Calculated properties

| formula | system | theory | remark | Q_Bader of F (final state, incl. core-hole charge) [e] | increase in the adsorbate's Bader electron population with the core hole (an overestimate of the charge transfer) |
|---|---|---|---|---|---|
| a-Al2O3 (7.2 F/nm²) | F atom (bonded to Xe) of intact adsorbed XeF2, adsorbate coverage of 0.90 per nm² | r2SCAN on r2SCAN+rVV10 geometries | one small patch, and a learned potential made the glass; the surface is metastable, as it has a lower form; at best metastable, as a reacted form is lower; less sure, as electrons probably drifted into a level that the hole pulls down | 0.06 | 0.48 |